Computed values

rev-vdW-DF2 run on bare Cu(110) surface, ordered monolayer of the amine C18H39N (R-NH2 → RNH2*, R = octadecyl) (remark: not checked against measurements; a thicker slab binds a little more weakly; a small difference, which magnifies errors) finished: reaction energy per added molecule (on going from 3.72 to 4.46 per nm², negative if favourable) = -2.3 eV, reaction energy per added molecule (on going from 4.46 to 5.58 per nm², negative if favourable) = -1.6 eV
LC-ωPBE-D3(BJ)/SMD//B3LYP-D4 run on H3PO4-assisted hydrolysis of the Si–N bond in the SiCN cluster model SiF3-N(CH3)2 in aqueous solution, explicit solvation by 3 further H2O, 1 mol dm⁻³ etchant, by an associative mechanism (remark: this method missed its lab check; the change with temperature is unreliable; rough, as its top isn't a saddle; ωB97M-V's Si-N barriers are far below those from measured etch rates) finished: log10 of the Eyring rate per bond in s⁻¹ (80 °C, 1 mol/L of etchant) = 3.3, log10 of the Eyring rate per bond in s⁻¹ (160 °C, 1 mol/L of etchant) = 5.5
HSE06 ΔSCF on r2SCAN+rVV10 geometries run on bare (0001) β-Si3N4, O atom (bonded to C, and to Si of the surface; accepting an H bond from O) of intact adsorbed hexafluoroacetylacetone (enol), surface coverage 0.67 nm⁻² (remark: its lab check passed, but had no case like this; the surface is metastable, as it has a lower form; at best metastable, as a reacted form is lower) finished: core-level O 1s binding energy (from the vacuum level of the adsorbate-free surface, calibrated to one measured line) = 538.16 eV
r2SCAN run on rutile SnO2 (P42/mnm), vanadium (V, which isn't a vacancy) on Sn's site, net spin 1 μB at charge 0 and 2 μB at charge -1 (remark: one charge would lose its carrier to a band; from an extrapolated curve; such barriers missed their lab check, and real ones can be far lower) finished: Marcus capture barrier (electron capture at charge 0) = 0.54 eV, Marcus capture barrier (hole capture at charge -1) = 0.98 eV
r2SCAN run on reduced-density amorphous InGaZnO4 (ρ = 4.75 g cm⁻³), O atom (bonded to 1 Ga and 2 Zn; 2.50 Å from the defect) at an O vacancy (charge +2; the missing O was bonded to 1 In and 3 Zn; nearest metals Zn at 2.0 Å, Zn at 2.5 Å, In at 2.5 Å, Zn at 2.9 Å and Zn at 3.2 Å) (remark: not checked against measurements; a learned potential made the glass; without the cell's charged background, about 0.2 eV higher per unit of positive charge; with the core hole its sign may differ) finished: initial-state O 1s binding-energy shift (relative to its element's mean in the defect-free film) = 0.04 eV, initial-state O 1s binding-energy shift (relative to the same atom without the defect) = 0.29 eV
r2SCAN run on amorphous In-Ga-Zn-O (In:Ga:Zn = 1:2:1), O atom (bonded to 2 In and 2 Zn; 2.82 Å from the defect) at an O vacancy (charge +2; the missing O was bonded to 1 In and 2 Ga; nearest metals In at 2.4 Å, Ga at 2.4 Å, Zn at 2.7 Å, Zn at 2.8 Å and Zn at 3.0 Å) (remark: not checked against measurements; a learned potential made the glass; without the cell's charged background, about 0.2 eV higher per unit of positive charge; with the core hole its sign may differ) finished: initial-state O 1s binding-energy shift (relative to its element's mean in the defect-free film) = 0.03 eV, initial-state O 1s binding-energy shift (relative to the same atom without the defect) = 0.12 eV
HISS run on vacant O site near the interface of the Hf0.5Zr0.5O2/SiO2 stack on the (001) face of Si, 0.6 Å into the amorphous SiO2 from interface 2, the first interface of SiO2 with Hf0.5Zr0.5O2, at a site bonded to 2 Si (remark: one site in one model; a metastable level in HSE06; the carrier is trapped on other atoms nearby; not converged with the cell's size; the same calculation in HSE06 missed its lab check) finished: transition level above valence band of Si (+2/+1) = 1.18 eV
rev-vdW-DF2//r2SCAN+rVV10 run on hydroxylated α-Al2O3(0001) surface bearing 15.3 bridging OH per nm², reaction O-H* + Ge(NMe2)4 → O-Ge(NMe2)3* + HNMe2 (first ligand exchange), A_cell = 1.37 nm² (remark: not checked against measurements) finished: adsorption energy before reaction (negative if bound) = -0.97 eV, reaction energy (from the separated reactants to the separated products) = -0.56 eV, reaction energy (from the separated reactants to the separated products, at the best site found) = -0.66 eV, reaction energy (from the separated reactants to the adsorbed products, before desorption) = -1.03 eV, desorption energy of the gaseous product = 0.47 eV
harmonic transition-state theory on rev-vdW-DF2 run on reaction Ru(PhEt)(chd)* → Ru(PhEt)* + chd* on Ru(10-15) precovered with 11.8 H per nm², 1.69 nm² cell, PhEt: ethylbenzene, chd: 1,3-cyclohexadiene (remark: this method missed its lab check on clean surfaces' barriers; an adsorbate's ring lies on the surface, and has nearly left its metal; the barrier may be far too high, as the top wasn't joined to the reactant; no saddle, as the path falls straight to the products; may be too fast, as any rise to the separated fragments isn't counted) finished: log10 of the forward rate constant in s⁻¹ (200 °C) = 4.7, log10 of the forward rate constant in s⁻¹ (300 °C) = 6.3, log10 of the forward rate constant in s⁻¹ (400 °C) = 7.4
r2SCAN+rVV10 run on Nb_6 cluster on the clean GaN(10-10) surface, most favorable adsorption geometry found, cluster unreacted with the surface (remark: this method missed its lab check; a larger cell may hold a lower, longer shape; rests on an intact structure that is metastable against reacting with the surface; the program warned about an electronic state; the flat form isn't level) finished: energy per atom relative to the bulk metal = 1.41 eV, binding energy per atom against free atoms (positive if bound) = 5.35 eV, energy to split into adsorbed clusters of 4 and 2 atoms = 1.55 eV, energy to split into adsorbed clusters of 3 and 3 atoms = 1.49 eV
PBEsol run on Al2Ti (Cmmm), Cl at a vacancy of Ti near Ti on Al's site, replacing one 4j Al atom, with the a axis shorter than b (remark: not checked against measurements) finished: formation energy relative to that of off-center Cl on Al's site, at the 4j Al site = -0.09 eV
rev-vdW-DF2 run on the reaction CH3CH2OH* → CH2CH2OH* + H* on Rh(111) precovered with 1.9 (MeCp) per nm², 1.57 nm² cell (remark: not checked against measurements) finished: reaction energy (each species adsorbed separately) = 0.01 eV
HSE06 on r2SCAN geometries run on amorphous ternary oxide containing indium and zinc in a mole ratio of 2 to 1, O atom (bonded to 4 In at 2.11 to 2.33 Å), pristine, quenched model 3 (remark: such values missed their lab check; a learned potential made the glass; the sign means little, as η is near 1) finished: quadrupole coupling C_Q of ¹⁷O = 2.39 MHz
r2SCAN ΔSCF run on amorphous In-Ga-Zn-O (In:Ga:Zn = 4:1:1), Zn atom (neighbours O at 1.91, 1.97 and 1.99 Å; H at 1.73 Å; nearest metal In at 2.95 Å; 1.73 Å from the defect) at interstitial H (charge -1; as H on metal; nearest metals Zn at 1.7 Å, In at 1.9 Å, In at 3.1 Å, Zn at 3.2 Å and In at 3.2 Å) (remark: not checked against measurements; a learned potential made the glass; usually not the lowest form at this charge; without the cell's charged background, about 0.2 eV higher per unit of positive charge) finished: core-level Zn 2p binding-energy shift (relative to its element's mean in the defect-free film) = -0.26 eV
transition-state theory with Eckart tunneling on PBE0-D3(BJ)//ωB97X-D3(BJ) run on the gas-phase ligand exchange WH2Cp2 + SiCl4 → WHCp2Cl + SiHCl3 (remark: not checked against measurements) finished: log10 of the rate constant in cm³ molecule⁻¹ s⁻¹ (100 °C, high-pressure limit) = -34.7, log10 of the rate constant in cm³ molecule⁻¹ s⁻¹ (200 °C, high-pressure limit) = -30.5, log10 of the rate constant in cm³ molecule⁻¹ s⁻¹ (300 °C, high-pressure limit) = -27.8, log10 of the rate constant in cm³ molecule⁻¹ s⁻¹ (400 °C, high-pressure limit) = -25.9
ωB97M-V/SMD//B3LYP-D4 run on the aqueous cleavage of the B-O bond of B(OH)2-OSi(OH)3 (a cluster model of borosilicate glass) by acid hydrolysis with H3O⁺, 2 further explicit waters, etchant at 1 mol/L, associative path (remark: this method missed its lab check; probably too high, as the hydronium must stay beside the bond) finished: electronic energy of the reactant complex relative to the separated reactants = -40.1 kJ/mol, electronic energy of the first transition state relative to the separated reactants (B-O forms) = -13.5 kJ/mol, electronic energy of the first intermediate relative to the separated reactants (adduct) = -13.2 kJ/mol, electronic energy of the second intermediate relative to the separated reactants (adduct) = 6.7 kJ/mol, electronic energy of the third transition state relative to the separated reactants (B-O breaks and H transfer) = 14.4 kJ/mol, electronic energy of the product complex relative to the separated reactants = -32.3 kJ/mol
harmonic transition-state theory on RPBE//rev-vdW-DF2 run on cyclo[CCHCH2CH2CHCHCH2CH]* + O* → cyclo[CCH2CH2CHCCHCH2CH]* + OH* on Pt(111) finished: log10 of the forward rate constant in s⁻¹ (200 °C, per site at unit coverages) = -0.2, log10 of the forward rate constant in s⁻¹ (300 °C, per site at unit coverages) = 2.1, log10 of the forward rate constant in s⁻¹ (400 °C, per site at unit coverages) = 3.8, log10 of the backward rate constant in s⁻¹ (300 °C, per site at unit coverages) = 0.0
HSE06 run on monoclinic HfO2 (P21/c), W on Hf's site next to a vacancy of O, on the O site with 4 Hf neighbours at a mean 2.20 Å, net spin 2 μB at charge +2 and 1 μB at charge +1, in a metastable form at charge +2 (remark: the host also self-traps holes; such values missed their lab check) finished: emission width at 0 K (hole capture at charge +1) = 0.48 eV
rev-vdW-DF2 run on activated complex for oxygen diffusion into the (100) face of iridium, O at 1.7 at./nm², between its strongest binding sites on the surface and within 2.15 Å below it (remark: the real surface reconstructs, unlike this one) finished: vibrational frequency of O in the fixed host (lower of two modes across the path) = 439 cm⁻¹, vibrational frequency of O in the fixed host (higher of two modes across the path) = 505 cm⁻¹
LAK on r2SCAN geometries run on amorphous In-Ga-Zn-O (In:Ga:Zn = 1:1:2), In atom (bonded to 5 O and 1 H; to 6 O without the defect; 1.91 Å from the defect) at an O vacancy holding two H (charge 0; as two H on metals; the missing O was bonded to 2 In and 2 Zn; nearest metals Zn at 1.8 Å, In at 2.2 Å, In at 2.4 Å, Zn at 2.6 Å and Ga at 3.3 Å) (remark: such values missed their lab check, which had only other elements; a learned potential made the glass) finished: quadrupole coupling C_Q of ¹¹⁵In = -183 MHz
r2SCAN run on CoAl (Pm-3m), in shear on (123) along [11-1], other stresses relaxed (remark: run without spin, though a magnetic state lies lower at the highest stress) finished: lowest phonon frequency (over a small supercell's wavevectors without the translations, negative if imaginary, at 21% shear strain) = 2.50 THz
r2SCAN run on amorphous In-Ga-Zn oxide (In:Ga:Zn = 3:1:1), In atom (neighbours O at 2.01, 2.14, 2.15 and 2.28 Å; H at 1.75 Å; nearest metal Ga at 2.97 Å; 1.75 Å from the defect) at an O vacancy with one H 2.7 Å away (charge -1; as H on metal; the missing O was bonded to 4 In; the metals nearest to the vacant site are In at 1.9 Å, In at 2.3 Å, In at 2.6 Å, In at 2.7 Å and In at 2.8 Å) (remark: not checked against measurements; a learned potential made the glass; it may ionize in a larger cell; metals trap two of the electrons, and in HSE06 such forms are almost never as stable as charge +1; without the cell's charged background, about 0.2 eV higher per unit of positive charge; with the core hole its sign may differ) finished: initial-state In 1s binding-energy shift (relative to its element's mean in the defect-free film) = -0.11 eV, initial-state In 1s binding-energy shift (relative to the same atom without the defect) = -0.26 eV
rev-vdW-DF2 run on reaction Ni(tmeda)Cl2* → Ni(tmeda)Cl* + Cl* on Ni/Si-terminated NiSi(111) precovered with 3.9 I per nm², 1.54 nm² cell, tmeda: tetramethylethylenediamine (remark: this method missed its lab check on clean surfaces' barriers; any barrier to entering the layer is left out) finished: energy of the transition state relative to the gas-phase reactant = -1.20 eV
harmonic transition-state theory on r2SCAN+rVV10//rev-vdW-DF2 run on elementary step CNH* → CN* + H* at the Al/Ru-terminated (110) surface of RuAl (remark: the same calculation in rev-vdW-DF2 missed its lab check on barriers; the slab's lower magnetic state isn't used) finished: log10 of the forward rate constant in s⁻¹ (200 °C) = 7.4, log10 of the forward rate constant in s⁻¹ (300 °C) = 8.3, log10 of the forward rate constant in s⁻¹ (400 °C) = 9.0, log10 of the backward rate constant in s⁻¹ (300 °C, per site at unit coverages) = 5.2
r2SCAN+rVV10 run on α-cristobalite SiO2(101) with 4.9 single silanols per nm², etch step (*O)3SiF + HF(g) → (*O)2SiF2 + *OH (HF breaking the Si-O back bond; biaxially strained by -2%), 1.57 nm² cell (remark: not checked against measurements) finished: adsorption energy before reaction (negative if bound) = -0.69 eV, reaction energy (from the separated reactants to the product) = 0.10 eV, reaction energy (from the separated reactants to the product, at the best site found) = -0.49 eV
DD-r2SCAN run on α-quartz GeO2, V_O center, M_tot = 0 μ_B at q = +2, M_tot = 1 μ_B at q = +1 (remark: one charge is never the lowest (negative U); one vibration describes it poorly; an unsure charge correction; such values missed their lab check) finished: Huang Rhys factor (charge +2, from the geometry of charge +1) = 91, effective phonon energy (charge +2, along the +2/+1 configuration coordinate) = 24 meV, effective phonon energy (charge +1, along the +2/+1 configuration coordinate) = 25 meV, emission width at 0 K (hole capture at charge +1) = 0.51 eV
DD-PBE0 run on fluorine-on-oxygen substitutional defect in amorphous indium-gallium-zinc oxide (In:Ga:Zn molar ratio of 1:3:6), O site, original bond lengths 1.83 Å (Ga) and 1.94, 1.94, 2.40 Å (Zn) (remark: a learned potential made the glass; not checked against measurements; one site in one model) finished: Fermi level, counted upwards from the conduction band minimum, at which the ion takes two electrons and parts into a neutral O vacancy and a distant ion (charge +1) = -0.06 eV
HSE06 on r2SCAN geometries run on ZnO (P63mc) with Ce on 2.78% of the Zn sites (1.2×10²¹ cm⁻³), periodic array of neutral dopants, at the undoped r2SCAN lattice, site symmetry m, no spin-orbit coupling (remark: not checked against measurements; another form is close in energy, and other methods may prefer it) finished: dopant scattering potential for electrons (rms matrix element times cell volume, between states 0.60 Å⁻¹ apart and 1.05 eV from the band edge) = 63 eV Å³
rev-vdW-DF2 run on Ge(111), with one H on each top Ge atom, ordered monolayer of the alkyne C10H18 (Ge-H* + R-C≡CH → Ge-CH=CHR*, R = octyl) (remark: not checked against measurements; a small difference, which magnifies errors) finished: reaction energy per added molecule (on going from 3.61 to 4.81 per nm², negative if favourable) = -2.8 eV
ωB97M-V/SMD//B3LYP-D4 run on the aqueous cleavage of the Si-N bond of SiF3-N(CH3)2 (a cluster model of SiCN) by HF, 3 further explicit waters, etchant at 1 mol/L, associative path (remark: this method missed its lab check) finished: electronic energy of the third intermediate relative to the separated reactants (adduct) = -162.8 kJ/mol, electronic energy of the product complex relative to the separated reactants = -186.2 kJ/mol
DD-PBE0 run on F on O's site in amorphous In-Ga-Zn oxide (In:Ga:Zn = 2:1:3) (remark: a learned potential made the glass; not checked against measurements; a lower hop is often missed; one hop doesn't show how mobile it is) finished: standard deviation over sites of the lowest single-hop barrier (charge +1, F moves to another place) = 0.79 eV
r2SCAN on r2SCAN+rVV10 geometries run on substrate-free ZrO2 film with a thickness of 6 cation layers, cut parallel to the (100) plane of the polar Pca21 crystal, Dy-doped in the outermost cation plane, 2 Zr replaced and 1 O removed per 1×2 cell of 51 Å², no adsorbates, polar axis c (remark: not checked against measurements; the doped film is only metastable) finished: solution energy (taking up bixbyite Dy2O3 and giving off monoclinic ZrO2) = 0.277 eV per Dy, change on doping in the vacuum-level step (face near the dopants minus far face) = -1.04 eV